the oxidative attack of peracetic acid on the Ge–Si bond of Ge(GeH₃)(SiH₃)(OH)–SiH₃ (a cluster mimicking SiGe) in aqueous medium (reactants plus 3 explicit H2O, etchant conc. 1 M, multistep oxidative route) was studied in ωB97M-V/SMD//B3LYP-D4 (remark: this method missed its lab check), where its relative Gibbs energy of the intermediate (bond unbroken, 25 °C, separated reactants = 0) equals 56.1 kJ mol⁻¹ and its Gibbs energy of the second transition state relative to the separated reactants (Ge-O forms, Ge-Si breaks and O-O breaks, 25 °C) equals 69.3 kJ/mol.

The reaction N-Si(SiCl3)Cl2* + NH3 → N-Si(SiCl3)Cl(NH2)* + HCl (co-reactant's ligand exchange; following N-H* + Si2Cl6 → N-Si(SiCl3)Cl2* + HCl; the grafted Si is bonded to one NH of the surface; SiCl3 = trichlorosilyl) on beta-Si₃N₄ (0001) surface, 6.0 NH₂/nm² + 6.0 NH/nm² (lateral cell area of 1.50 nm²) was studied in RPBE//r²SCAN+rVV10 (remark: r2SCAN+rVV10 missed its lab check on barriers; the saddle may be that of another motion), where its Ea, largest rise from a local minimum to a saddle point equals 0.50 eV, its ΔE‡ measured from the infinitely separated reactants equals 0.62 eV and its reverse activation barrier, largest minimum-to-saddle rise equals 0.22 eV.

Ba on Hf's site next to interstitial H in monoclinic HfO2 (space group P21/c) (charge 0, spin 1/2, about C1 symmetry, nucleus: Ba with 8 O at 2.39 to 3.22 Å and 1 H at 2.95 Å, part of the defect, 4.43 Å from the atom with the most spin) was studied in PBEsol on HSE06 geometries (remark: this charge is never the stable one; the isotropic part lacks core polarization), where its isotropic ¹³⁷Ba hyperfine coupling a equals 78.2 MHz and its anisotropic ¹³⁷Ba hyperfine parameter b (A∥ = a + 2b) equals 32.6 MHz.

A Sr atom occupying a Ga lattice site (SrGa) in alpha-gallium oxide (space group R-3c) was studied in DD-RSH-CAM (remark: a further charge may be stable; this method missed its lab check), where its lowest stable charge state q equals -1 e.

A Ga atom (bonded to 4 O; to 5 O without the defect; 2.07 Å from the defect) at an O vacancy (charge +2; the missing O was bonded to 1 In and 2 Ga; nearest metals Ga at 1.9 Å, Ga at 2.1 Å, In at 2.1 Å, In at 3.3 Å and Ga at 3.5 Å) in amorphous oxide with a metal composition of In:Ga:Zn = 3:2:1 was studied in r²SCAN (remark: such values missed their lab check; a learned potential made the glass; includes a lasting rearrangement of the glass), where its C_Q(⁷¹Ga) equals -17.5 MHz and its EFG asymmetry parameter η equals 0.41.

The Ga-As pair (GaAs–AsGa) in zincblende gallium arsenide (space group F-43m) (charge +1, spin 1/2, about Cs symmetry, nucleus: As with 4 Ga at 2.45 to 2.46 Å, 3.97 Å from the atom with the most spin, mean of 2 alike) was studied in HSE06 (remark: probably depends on the cell's size; sensitive to the k-mesh; rough, as it's sensitive to the k-mesh), where its eQV_zz/h at the ⁷⁵As nucleus equals -11.7 MHz and its EFG asymmetry parameter η equals 0.59.

Within PBEsol, a cluster of 2 tin atoms on an octahedrally coordinated (1T) PtSe₂ monolayer (without surface reaction) (remark: the same calculation in r2SCAN+rVV10 missed its lab check) is found to have an energy change on going from the flat-lying to the heaped or upright form of 0.92 eV.

Within r²SCAN, O trapped at a vacancy of Ni in NiSi2 (space group Fm-3m) (O next to 2 Si) (remark: not checked against measurements) is found to have a binding energy Eb between the vacancy and the O interstitial (zero-point vibrations omitted, positive if binding is favourable) of 1.10 eV and an E_bind(O_i–vacancy) incl. ZPE (attraction positive) of 1.11 eV.

Within r²SCAN, the H-Mg pair (Hᵢ–Mg_In) in zincblende indium phosphide (space group F-43m) (charge 0, C3v symmetry, local vibrational mode: the 8th highest of 8, 2-fold degenerate, in a phonon gap) (remark: the cell may be too small) is found to have a proportion of the vibrational mode's kinetic energy localised on the magnesium of the defect of 0.21, a fraction of the mode's kinetic energy on a P atom 2.46 Å from the defect's Mg atom (largest fraction among 3 such atoms) of 0.07, a fraction of the mode's kinetic energy on a P atom 2.46 Å from the defect's Mg atom (2nd largest fraction among 3 such atoms) of 0.06, a squared amplitude of the normalised mass-weighted eigenvector on a P atom 2.46 Å from the defect Mg, 3rd largest of 3 such values of 0.06, a mode kinetic energy fraction on the top contributor of 6 nearby In atoms of 0.06 and a modal KE fraction (nearby In, 2nd highest value of 6) of 0.06.

Within r²SCAN+rVV10 on rev-vdW-DF2 geometries, an ordered monolayer of the phosphonic acid C18H39O3P (R-PO(OH)2 → RPO3H* + ½ H2, R = octadecyl) on bare Ru(0001) surface (coverage 3.17 molecules nm⁻², 1 per surface cell) (remark: not checked against measurements) is found to have a monolayer formation energy per molecule from the uncoated substrate and the vapor (negative values favorable) of -3.73 eV and a substrate workfunction (WF) before SAM deposition of 5.16 eV.

One HF molecule in non-crystalline As₂Se₃ (transition state with closest guest–host pair H···Se at 2.03 Å, in one cell's bottleneck centred 2.06 Å from the nearest atom of the glass without the guest) was studied in r²SCAN+rVV10 (remark: a learned potential made the glass; a lower path may be missing), where its net charge of the molecule from Bader analysis equals -0.13 e, its bond distance within the molecule equals 0.981 Å, its maximum displacement d_max of any glass atom equals 0.82 Å and its strain energy E_strain of the host glass equals 0.45 eV.

Within r²SCAN, Mg_Ga substitutional defect in the Ga core of a pure-edge Lomer dislocation in gallium phosphide (GaP) (space group F-43m) (Burgers vector 1/2⟨110⟩, line along ⟨110⟩, glide plane (001), core structure: 5/7 ring, one defect per 15.4 Å of line) (remark: not checked against measurements; includes the potential of a charged line, which depends on the cell; the crystal between the cell's cores is strongly sheared) is found to have a (+1/-1) transition level above the bulk valence band maximum for the defect at the dislocation core of 0.42 eV.

bond cleavage in Ti(CH₃)Cl₃* giving Ti(CH₃)Cl₂* + Cl* on Si-terminated C54-TiSi₂(111) after preadsorption of 17.6 Ti atoms nm⁻² (lateral cell area: 1.36 nm²) was studied in r²SCAN+rVV10//rev-vdW-DF2 (remark: the same calculation in rev-vdW-DF2 missed its lab check on clean surfaces' barriers; the program warned about an electronic state; it may split as it lands), where its forward activation barrier from the adsorbed reactant equals 0.26 eV.

The reaction La* + Htfac(g) → La(tfac)* + H* (on O) (tfac = trifluoroacetylacetonate) at a top La atom (originally bonded to 6 O) on clean h-La₂O₃(0001) (A = 1.20 nm² per surface cell) was studied in rev-vdW-DF2//r²SCAN+rVV10 (remark: not checked against measurements), where its energy change on ligand uptake equals -1.75 eV.

Within r²SCAN+rVV10, the reaction Sn-O-H* + SiH(NMe2)3 → Sn-O-SiH(NMe2)2* + HNMe2 (next cycle's ligand exchange; following O-H* + SnCl4 → O-SnCl3* + HCl and then O-SnCl3* + H2O → O-SnCl2(OH)* + HCl and then O-SnCl2(OH)* + H2O → O-SnCl(OH)2* + HCl and then O-SnCl(OH)2* + H2O → O-Sn(OH)3* + HCl; the grafted Sn is bonded to one O and one OH of the surface) on (101) surface of α-cristobalite SiO₂ with 4.9 Q³ silanols per nm² (lateral cell size 1.63 nm²) (remark: the starting surface has a lower form) is found to have a TS bond length of the new H-N bond of 1.88 Å, a TS bond length of the new Si-O bond of 1.94 Å, a TS bond length of the new H-O bond of 2.45 Å, an interatomic O-H distance at the TS for the shorter of two bonds that break of 0.96 Å, an interatomic O-H distance at the TS for the longer of two bonds that break of 0.99 Å and a TS bond length of the scissile Si-N bond of 1.77 Å.

the reaction Ir(C2H4)2(Cp)* → Ir(C2H4)2* + (Cp)* on Ir(111) precovered with 5.0 O per nm² (lateral cell area: 1.61 nm²) was studied in RPBE//rev-vdW-DF2 (remark: the saddle is mainly another motion than the bond's breaking; the reactant is unbound in this method, so this means little), where its forward activation barrier from the adsorbed reactant equals 1.75 eV.